Simulation summary

At the rev-vdW-DF2 level, an adlayer of atomic Al on Al/Cu-terminated η2-CuAl(001) (axes b < c < a) (A = 1.23 nm²) shows a φ (coverage 6.5 nm⁻²) of 4.21 eV, an average QTAIM (Bader) charge per adsorbate at 6.5 nm⁻² of 0.24 e, a φ (coverage 8.1 nm⁻²) of 4.19 eV, an average QTAIM (Bader) charge per adsorbate at 8.1 nm⁻² of 0.24 e, a φ (coverage 10.6 nm⁻²) of 4.23 eV and an average QTAIM (Bader) charge per adsorbate at 10.6 nm⁻² of 0.18 e. According to HSE06-D3(BJ)//r2SCAN+rVV10, the reaction Cu* + Cl* + Htfac(g) → Cu(tfac)* + HCl(g) (tfac = trifluoroacetylacetonate) at a top Cu atom (originally bonded to 3 Cl) on (110) surface of CuCl (cell area 1.60 nm²) (remark: not checked against measurements; the whole slab distorted, so it may not be the real surface) has an energy change on ligand uptake of 0.91 eV. At the harmonic transition-state theory on RPBE//rev-vdW-DF2 level, the reaction Ni(dmap)2* + H* → Ni(dmap)* + Hdmap* on Ni/Si-terminated NiSi(111) precovered with 2.6 H per nm² (1.54 nm² cell, Hdmap: 1-dimethylamino-2-propanol, dmap: 1-dimethylamino-2-propoxide) (remark: the layer rearranges into a higher form than its reference, and a lower one may exist; the barrier may be far too high, as the path may not begin at the reactant's lowest pose; the barrier may be too low, as DFT didn't follow the whole path; may be too fast, as any rise to the separated fragments isn't counted) shows a 200 °C forward rate constant per site at unit coverages, log10(k/s⁻¹) of -14.2, a 300 °C forward rate constant per site at unit coverages, log10(k/s⁻¹) of -9.4 and a 400 °C forward rate constant per site at unit coverages, log10(k/s⁻¹) of -6.1. At the rev-vdW-DF2 level, an ordered monolayer of the carboxylic acid C5H10O2 (R-COOH → RCOO* + ½ H2, R = butyl) on bare WC(0001), ending in W (molecules packed at 5.47 per nm², 2 to a cell) (remark: this kind of calculation missed its lab check; a carboxylate has bent over, and binds through its carbon too) shows an adlayer thickness from the outermost atom of the uncoated surface to that of the adsorbates, disregarding hydrogen of 6.7 angstrom. At the optB88-vdW//rev-vdW-DF2 level, the AlH(CH3)2* → Al(CH3)2* + H* step on RuAl(100) with Al termination and 2.5 EtCp per nm² preadsorbed (A = 1.61 nm²) (remark: the same calculation in rev-vdW-DF2 missed its lab check on clean surfaces' barriers; the layer rearranges into a higher form than its reference, and a lower one may exist; the search may have missed a lower arrangement of the layer) shows a reaction barrier measured from the adsorbed reactant of 1.47 eV and an apparent activation energy relative to the gas-phase reactant of 0.22 eV. According to LAK on r2SCAN+rVV10 geometries, HfS2(P-3m1):Nb_Hf 4.17%, 6.2×10²⁰ cm⁻³ (bulk layered crystal, periodic array of neutral dopants, at the undoped r2SCAN+rVV10 lattice, site symmetry 2/m, no spin-orbit coupling) (remark: not checked against measurements; another form is close in energy, and other methods may prefer it; one dopant per cell can't show mixed charge states) has a number of free carriers per dopant atom in the host bands of 0.00. At the r2SCAN+rVV10 level, perovskite BaZrO3 with 6 Hf for Zr in 8 formula units (one quasi-random cell, stress-free, space group P4/mmm) (remark: not checked against measurements) shows a fractional contribution of oxygen to the valence band edge of 0.99, a Hf-projected weight of the conduction band edge of 0.50, a Zr-projected weight of the conduction band edge of 0.39 and a Ba-projected weight of the conduction band edge of 0.07. According to optB88-vdW//rev-vdW-DF2, MoO2F2(ads) on Si-precovered Mo(110) with an Si areal density of 10.7 × 10^14 cm⁻² (A = 1.12 nm²) (remark: the same calculation in rev-vdW-DF2 missed its lab check on clean surfaces; the surface itself rearranges; an adsorbed state may be short-lived; it may split as it lands) has a change in E_ads with respect to the pristine surface (positive = less strongly bound) of 1.81 eV. At the RPBE on r2SCAN geometries level, Ge on W's site in amorphous WSi2 (mean over sites) (remark: not checked against measurements; a learned potential made the glass; some hops differ from the host atom's; only 2 sites gave a value; sites were chosen for an easy hop of the host's atom) shows an attractive interaction energy with a neighbouring W vacancy (negative if repulsive) of 0.35 eV. According to r2SCAN+rVV10, the reaction SiH3(NiPr2) → SiH3* + NiPr2* (dissociative adsorption) on bare monoclinic ZrO2(-111) (simulation cell of area 1.33 nm²) has a pre-reaction HOMO level of the slab relative to E_vac of -6.88 eV, an E_LUMO of the slab vs. vacuum (before the step) of -2.72 eV and an outward dipole change Δμ per cell (TS − initial surface) of 0.14 e Å. At the DFT (r2SCAN) level, a Zn atom (bonded to 4 O; 2.76 Å from the defect) at interstitial H (charge -1; as a hydroxyl; nearest metals Ga at 2.5 Å, In at 2.6 Å, In at 2.7 Å, Zn at 2.8 Å and In at 2.8 Å) in amorphous In-Ga-Zn-O (In:Ga:Zn = 3:1:1) (remark: such values missed their lab check; a learned potential made the glass; it may ionize in a larger cell; metals trap two of the electrons, and in HSE06 such forms are almost never as stable as charge +1) shows a ⁶⁷Zn NMR quadrupolar coupling parameter C_Q of -19.6 MHz and an electric field gradient asymmetry parameter of 0.09. According to DFT (r2SCAN), the V_N–P complex in trigonal Ta2N (P-31m) (the lowest of the inequivalent N sites, P coordinated by 6 Ta, vacancy formation included, P supplied by PH3 releasing H2, removed N to the pure element) (remark: not checked against measurements) has a solution energy without ZPE correction of 3.32 eV and an E_sol (with ZPE) of 3.17 eV.